First-principles data

crystal; space group; functional; result
Y₄In₅S₁₃; Pbam; r2SCAN; "mean Bader basin volume V_Bader of Y 15.0 Å³; mean Bader basin volume V_Bader of In 16.5 Å³; mean Bader basin volume V_Bader of S 26.7 Å³"
PrPtGa; Pnma; r2SCAN; resistivity–mean free path product along the worst axis 27.4 ×10⁻¹⁶ Ω m²
MgVRh2; P4/mmm; r2SCAN; "average partial charge on magnesium by Bader partitioning 1.58 e; average partial charge on vanadium by Bader partitioning 1.20 e; average partial charge on rhodium by Bader partitioning -1.39 e"
GeO₂; I4̄2d; r2SCAN; energy separation between the two highest valence bands 0.00 eV